Calculated properties

| Compound | System | Theory | Remark | log10(k_reverse [s⁻¹]) at 125 °C, incl. ZPE | log10(k_reverse [s⁻¹]) at 400 °C, incl. ZPE |
|---|---|---|---|---|---|
| N3≡Ga• dangling bond near the SiO2/GaN(1-100) interface | 0.7 Å into the GaN from interface 2, total charge +1, reaction: Ga-H + H on an anion → bare Ga + H2 | r2SCAN + transition-state theory with a kT/h prefactor | one path at one site in one model; not checked against measurements | 9.8 | 11.3 |
| O vacancy near the interface of SiO2 on strain-relaxed Si0.25Ge0.75(001) | 0.1 Å into the Si0.25Ge0.75 from interface 1, total charge 0, reaction: Si-Si + H2 → Si-H + H-Si | HISS + transition-state theory with a kT/h prefactor | one path at one site in one model; may include a change elsewhere in the stack; not checked against measurements | -15.8 | -3.9 |